With HSE06-D3(BJ)//r2SCAN+rVV10 with a CCSD(T) cluster correction, we obtain for the etch step (*Si)(*SiH)Si(OH)2 + H2O(g) + H2O(g) → (*Si)Si(OH)3 + *SiH2 + H2O(g) (H2O breaking the Si-Si chain bond, with a second H2O as the proton's relay; once the site has reacted with 1 H2O) on H-covered Si(110) with one adatom bound to each topmost Si (1.25 nm² cell) (remark: not checked against measurements) a total binding energy of the two coadsorbed reactants relative to the free molecules and surface (negative if bound) of -0.86 eV, an overall reaction energy (isolated reactants to isolated products) of -0.38 eV, a ΔE (separated reactants → adsorbed products) of -0.51 eV and an E$_{des}$ of the gaseous product of 0.13 eV.
With HSE06-D3(BJ)//r2SCAN+rVV10, we obtain for the etch step *Hf + *OH + HF(g) + HF(g) → *Hf-F + HF(g) + H2O(g) (HF turning OH into H2O, with a second HF as the proton's relay) on hydroxylated monoclinic HfO2(001), with 7.6 bridging OH per nm² (1.06 nm² cell) (remark: not checked against measurements) a total binding energy of the two co-adsorbed molecules before reaction (negative if bound) of -1.20 eV, an overall reaction energy, separated reactants to separated products of 0.19 eV, a most favorable ΔE$_r$ among the sites examined, with reactants and products both at infinite separation of -0.40 eV and a ΔE$_{rxn}$ (separated reactants → adsorbed products, before desorption) of -1.64 eV.
Calculations on the etch step (*N)2(*NH)Sn(NH2) + HF(g) + H2O(g) → (*N)2(*NH)SnF + H2O(g) + NH3(g) (HF replacing NH2, with H2O as the proton's relay; Sn in place of the reacting Si atom) on β-Si$_3$N$_4$(0001) surface with 6.0 NH$_2$ groups and 6.0 NH groups per nm² (1.50 nm² cell) with HSE06-D3(BJ)//r2SCAN+rVV10 with a ωB97M-V cluster correction (remark: not checked against measurements; a proton is already shared or passed in the adsorbed state) yield a total binding energy of the two coadsorbed reactants relative to the free molecules and surface (negative if bound) of -1.23 eV.
Calculations on the etch step *Zn + *SH + HCl(g) + H2O(g) → *Zn-Cl + H2O(g) + H2S(g) (HCl turning SH into H2S, with H2O as the proton's relay) on zinc-blende ZnS(110) with one H$_2$S per top-layer Zn, one third dissociated into SH and H (1.22 nm² cell) with RPBE//r2SCAN+rVV10 (remark: not checked against measurements; the reference surface relaxed to a lower form) yield a total binding energy of the two co-adsorbed molecules before reaction (negative if bound) of -0.13 eV, an overall reaction energy, separated reactants to separated products of -0.47 eV, a most favorable ΔE$_r$ among the sites examined, with reactants and products both at infinite separation of -0.45 eV and a ΔE$_{rxn}$ (separated reactants → adsorbed products, before desorption) of 0.32 eV.
Calculations on the etch step (*Ge)SiH3 + HF(g) + H2O(g) → *GeH + H2O(g) + SiH3F(g) (HF breaking the last Si-Ge back bond, with H2O as the proton's relay) on H-covered Ge(111) with one adatom bound to each topmost Ge (1.25 nm² cell) with RPBE//r2SCAN+rVV10 (remark: not checked against measurements) yield a total binding energy of the two coadsorbed reactants relative to the free molecules and surface (negative if bound) of -0.21 eV, an overall reaction energy (isolated reactants to isolated products) of -0.92 eV, a ΔE (separated reactants → adsorbed products) of -0.75 eV and a product desorption energy (total for both gas molecules) of -0.16 eV.
Calculations on the etch step *Ga + *OH + HF(g) + HF(g) → *Ga-F + HF(g) + H2O(g) (HF turning OH into H2O, with a second HF as the proton's relay) on GaN(0001), with OH on three in four of the top Ga atoms and H2O on the rest (1.05 nm² cell) with RPBE//r2SCAN+rVV10 (remark: not checked against measurements; other bonds change too; the polar slab has an unscreened field; the surface is metastable, as it has a lower form) yield a total binding energy of the two co-adsorbed molecules before reaction (negative if bound) of -0.49 eV.
Calculations on the etch step (*NH)SiF2(CH3) + HF(g) + NH3(g) → *NH2 + NH3(g) + SiF3(CH3)(g) (HF breaking the last Si-N back bond, with NH3 as the proton's relay) on α-cristobalite SiO$_2$(101) surface with 4.9 single silanols/nm² (1.63 nm² cell) with rev-vdW-DF2//r2SCAN+rVV10 (remark: not checked against measurements; a proton is already shared or passed in the adsorbed state) yield a total binding energy of the two coadsorbed reactants relative to the free molecules and surface (negative if bound) of -1.69 eV.
With RPBE//r2SCAN+rVV10, we obtain for the etch step *TiCl2 + *O + HF(g) + HF(g) → *TiCl2-F + *O-H + HF(g), where F is shared with Ti (HF splitting its H-F bond over TiCl2 and O, with a second HF as the proton's relay) on chlorinated (110) face of rutile-phase TiO$_2$ carrying 2.6 terminally bound and 2.6 bridge-bonded chlorine atoms per nm² (at a site where one Ti atom starts bonded to O at 1.83, O at 1.84, O at 1.96, O at 2.01, Cl at 2.47, Cl at 2.50 Å, 1.15 nm² cell) (remark: not checked against measurements; includes the strain of a crowded layer; sensitive to the slab's thickness) a total binding energy of the two co-adsorbed molecules before reaction (negative if bound) of -0.43 eV.
With RPBE//r2SCAN+rVV10, we obtain for the etch step *Zr + *OH + HF(g) + NH3(g) → *Zr-F + H2O(g) + NH3(g) (HF turning OH into H2O, with NH3 as the proton's relay) on hydroxylated m-ZrO$_2$($\bar{1}$11), 2.3 terminal OH, 2.3 bridging OH and 2.3 H$_2$O nm⁻² (1.33 nm² cell) (remark: not checked against measurements) a total binding energy of the two coadsorbed reactants relative to the free molecules and surface (negative if bound) of -1.08 eV, an overall reaction energy (isolated reactants to isolated products) of -0.37 eV and a rxn energy (sep. reactants → sep. products, best site found) of -0.57 eV.
Calculations on the etch step (*Ge)2(*GeH)Si(OH) + HF(g) + HF(g) → (*Ge)2SiF(OH) + *GeH2 + HF(g) (HF breaking the Si-Ge dimer bond, with a second HF as the proton's relay) on dimerized Si$_{0.5}$Ge$_{0.5}$(100) with OH at the Si end and H at the Ge end of each dimer, on alternating sides of the row (at the Si that starts bonded to O at 1.66, Ge at 2.39, Ge at 2.39 and Ge at 2.46 Å, whose 2.46 Å bond breaks, 1.22 nm² cell) with r2SCAN+rVV10 (remark: not checked against measurements; one random arrangement of the alloy) yield a total binding energy of the two coadsorbed reactants relative to the free molecules and surface (negative if bound) of -1.43 eV, an overall reaction energy (isolated reactants to isolated products) of -1.42 eV, a rxn energy (sep. reactants → sep. products, best site found) of -1.50 eV, a ΔE (separated reactants → adsorbed products) of -1.92 eV and an E$_{des}$ of the gaseous product of 0.50 eV.
Calculations on the etch step *In + *OH + HF(g) + H2O(g) → *In-F + H2O(g) + H2O(g) (HF turning OH into H2O, with H2O as the proton's relay) on hydroxylated bixbyite In2O3(111), with 3.4 bridging OH per nm² (1.78 nm² cell) with rev-vdW-DF2//r2SCAN+rVV10 (remark: not checked against measurements) yield a total binding energy of the two coadsorbed reactants relative to the free molecules and surface (negative if bound) of -1.67 eV, an overall reaction energy (isolated reactants to isolated products) of -0.38 eV and a ΔE (separated reactants → adsorbed products) of -2.02 eV.
With RPBE//r2SCAN+rVV10, we obtain for the etch step (*O)Si(OH)3 + H2O(g) + H2O(g) → *OH + H2O(g) + Si(OH)4(g) (H2O breaking the last Si-O back bond, with a second H2O as the proton's relay; once the site has reacted with 2 H2O) on amorphous Si$_2$N$_2$O surface with 1.7 NH$_2$/nm², 3.4 OH/nm² and 3.4 NH/nm² (at the Si that starts bonded to O at 1.62, O at 1.62, O at 1.63 and O at 1.63 Å, whose 1.62 Å bond breaks, 1.18 nm² cell) (remark: not checked against measurements; one patch of a glass that a learned potential made; one site of one small amorphous model; the surface is metastable, as it has a lower form) a total binding energy of the two coadsorbed reactants relative to the free molecules and surface (negative if bound) of -0.44 eV.